DFT results

At the HISS level, RhCu$_2$In intermetallic [Cmmm] shows a near-Fermi-level density of states (DOS, window half-width ≈ 0.4 eV) of 0.179 states/eV per atom.